First-principles data

180° wall with an (100) wall plane in the polar o-phase (Pca2_1) of ZrO₂, with the tetragonal pattern kept and the polar layers in register, at -3% biaxial strain across the polar axis
functional: r2SCAN+rVV10
remark: not checked against measurements
domain wall energy: 269.7 mJ/m²
barrier to translate the whole wall by one step with each O remaining in its original cation tetrahedron: 41.8 mJ/m²
threshold field Eth for barrierless rigid DW displacement at 0 K, O ions remaining in their cation tetrahedra: 3.2 MV/cm
polarization step across the wall, oxygen staying in its cation tetrahedron: 128.5 μC/cm²
expansion normal to the domain wall: -2 pm

180° wall with an (110) wall plane in the polar o-phase (Pca2_1) of HfO₂, with the tetragonal pattern kept and the polar layers in register
functional: r2SCAN
remark: not checked against measurements
domain wall energy: 372.4 mJ/m²
barrier to translate the whole wall by one step with each O remaining in its original cation tetrahedron: 71.3 mJ/m²
polarization step across the wall, oxygen staying in its cation tetrahedron: 104.2 μC/cm²

the 180° domain wall on (11-20) in wurtzite InN, the armchair inversion boundary, at -4% biaxial strain across the polar axis
functional: LDA on r2SCAN+rVV10 geometries
remark: not checked against measurements; one structure has almost no gap
domain wall energy: 329.5 mJ/m²
domain-wall migration barrier per unit area: 337.9 mJ/m²

(101̄0)-plane 180° domain wall of wz-Zn₀.₈₃₃Cd₀.₁₆₇O, the zigzag inversion boundary IDB*, one random arrangement of 216 sites
functional: r2SCAN+rVV10
remark: not checked against measurements
domain wall energy: 165 mJ/m²
mean energy barrier for one-step propagation of a planar domain wall: 237 mJ/m²

the 180° domain wall on (11-20) in wurtzite Zn0.667Mg0.333O, the armchair inversion boundary, one random arrangement of 240 sites
functional: LDA on r2SCAN+rVV10 geometries
remark: not checked against measurements
domain wall energy: 204 mJ/m²
mean energy barrier for one-step propagation of a planar domain wall: 126 mJ/m²

(314̄0)-plane 180° domain wall of wz-CuBr, an IDB* with a kink every 3½ cells, whose step moves those kinks, at -3% biaxial strain across the polar axis
functional: HSE06 on r2SCAN+rVV10 geometries
remark: not checked against measurements; the cell's two walls may interact
domain wall energy: 215.7 mJ/m²

180° wall with an (010) wall plane in the polar o-phase (Pca2_1) of Hf₀.₅Zr₀.₅O₂, with the tetragonal pattern reversed and the polar layers shifted by half a cell, cations ordered in planes that alternate along c, at +2% biaxial strain across the polar axis
functional: PBEsol
remark: not checked against measurements; the cell's two walls differ
domain wall energy: 321.1 mJ/m²
barrier to translate the whole wall by one step with each O remaining in its original cation tetrahedron: 181.3 mJ/m²

180° wall with an (010) wall plane in the polar o-phase (Pca2_1) of Hf₀.₉₂₉La₀.₀₃₆Ta₀.₀₃₆O₂, with the tetragonal pattern reversed and the polar layers in register, which is locally Pbca, one random arrangement of 168 sites
functional: r2SCAN on r2SCAN+rVV10 geometries
remark: not checked against measurements
domain wall energy: -45 mJ/m²

tetragonal PbTi₀.₉₁₇Zr₀.₀₈₃O₃ with a 180° domain wall parallel to (100), one random arrangement of 180 sites
functional: HSE06 on r2SCAN+rVV10 geometries
remark: not checked against measurements; the walls aren't all flat
domain wall energy: 211 mJ/m²

(314̄0)-plane 180° domain wall of wz-ZnO, an IDB* with a kink every 3½ cells, whose step moves those kinks, at -4% biaxial strain across the polar axis
functional: LDA on r2SCAN+rVV10 geometries
remark: not checked against measurements
domain wall energy: 267.5 mJ/m²
domain-wall migration barrier per unit area: 119.9 mJ/m²

(101̄0)-plane 180° domain wall of wz-BN, the zigzag inversion boundary IDB*, at -4% biaxial strain across the polar axis
functional: r2SCAN
remark: not checked against measurements
domain wall energy: 955.1 mJ/m²
polarization change across the domain wall: 455.0 μC/cm²

(314̄0)-plane 180° domain wall of wz-GaN, an IDB* with a kink every 3½ cells, whose step moves those kinks, at -2% biaxial strain across the polar axis
functional: r2SCAN+rVV10
remark: not checked against measurements
domain wall energy: 428.5 mJ/m²
domain-wall migration barrier per unit area: 181.9 mJ/m²
field needed to eliminate the energy barrier to moving the whole wall at 0 K: 30 MV/cm
polarization change across the domain wall: 285.3 μC/cm²

(112̄0)-plane 180° domain wall of wz-MgTe, the armchair inversion boundary, at +3% biaxial strain across the polar axis
functional: r2SCAN+rVV10
remark: not checked against measurements
domain wall energy: 63.2 mJ/m²
domain-wall migration barrier per unit area: 66.4 mJ/m²
field needed to eliminate the energy barrier to moving the whole wall at 0 K: 16 MV/cm
polarization change across the domain wall: 80.0 μC/cm²

(112̄0)-plane 180° domain wall of wz-Ga₀.₅₀₀Sc₀.₅₀₀N, the armchair inversion boundary, one random arrangement of 240 sites
functional: r2SCAN+rVV10
remark: not checked against measurements
domain wall energy: 191 mJ/m²
mean energy barrier for one-step propagation of a planar domain wall: 102 mJ/m²

(213̄0)-plane 180° domain wall of wz-BeO, an IDB* with a kink every 2½ cells, whose step moves those kinks, at -4% biaxial strain across the polar axis
functional: LDA on r2SCAN+rVV10 geometries
remark: not checked against measurements
domain wall energy: 339.9 mJ/m²
domain-wall migration barrier per unit area: 272.1 mJ/m²

the 180° domain wall on (21-30) in wurtzite ZnSe, an IDB* with a kink every 2½ cells, whose step moves those kinks
functional: r2SCAN+rVV10
remark: not checked against measurements
domain wall energy: 172.6 mJ/m²
domain-wall migration barrier per unit area: 81.9 mJ/m²
field needed to eliminate the energy barrier to moving the whole wall at 0 K: 24 MV/cm
polarization change across the domain wall: 116.6 μC/cm²